a-Si:H (56 at.% Si and 44 at.% H, mass density 2.072 g cm⁻³) was studied in DFT (r2SCAN) (remark: a learned potential made the glass), where its static k value equals 11.725.
Within DFT (r2SCAN), a-Si26.2Sr16.1O36.4N21.4 (remark: a learned potential made the glass) is found to have a static k value of 11.192.
a-Al25.3Ta8.7Ti2.2O63.9 was studied in DFT (r2SCAN) (remark: a learned potential made the glass), where its static k value equals 12.306.
amorphous Si54Al26B20 oxynitride with 35% N was studied in DFT (r2SCAN) (remark: a learned potential made the glass), where its static k value equals 6.287.
amorphous Hf57La43 oxynitride with 32% N was studied in DFT (r2SCAN) (remark: a learned potential made the glass), where its static k value equals 24.678.
Within DFT (r2SCAN), a-Si30.8Al3O66.2 (remark: a learned potential made the glass) is found to have a static k value of 3.972.
a-Hf15.8Si14.2Al9.5O33.3N27.2 was studied in DFT (r2SCAN) (remark: a learned potential made the glass), where its static k value equals 13.650.
Within DFT (r2SCAN), amorphous germanium-tellurium-selenium (36 at.% Ge, 28 at.% Te and 36 at.% Se) (remark: a learned potential made the glass) is found to have a static k value of 15.940.
Within DFT (r2SCAN), amorphous Al50Ta50 oxide (remark: a learned potential made the glass) is found to have a static k value of 11.727.
a-SiN:H (41 at.% Si, 30 at.% N and 29 at.% H, mass density 2.366 g cm⁻³) was studied in DFT (r2SCAN) (remark: a learned potential made the glass), where its static k value equals 8.358.
amorphous Si65Al20Ca15 oxide was studied in DFT (r2SCAN) (remark: a learned potential made the glass), where its static k value equals 5.760.
Within DFT (r2SCAN), amorphous Si75Al16B9 oxynitride with 55% N (remark: a learned potential made the glass) is found to have a static k value of 6.812.